Calculated properties

r2SCAN+SOC gives InOY3 (Pm-3m, #221) a N(E) within ~0.2 eV of EF of 0.545 states/eV per atom.
DFT (LDA) predicts that BaCa (Fd-3m) (remark: doubtful) has a N(E) within ~0.2 eV of EF of 1.461 states/eV per atom and a mean Fermi velocity ⟨vF⟩ of 2.021 10⁵ m/s.
DFT-r2SCAN gives CoGaPtTi (I-4m2, #119) (under 8 GPa pressure) a N(E) within ~0.2 eV of EF of 0.263 states/eV per atom and a mean Fermi velocity ⟨vF⟩ of 2.731 10⁵ m/s.
DFT-PBEsol gives AsMoP (C2/m, #12) a N(E) within ~0.2 eV of EF of 0.247 states/eV per atom, a Hill shear modulus of 111.8 GPa, a VRH Young's modulus of 277.2 GPa, a ν_VRH of 0.240, a polycrystalline longitudinal sound velocity of 6.698 km s⁻¹ and a transverse acoustic velocity vT in polycrystalline form of 3.918 km s⁻¹.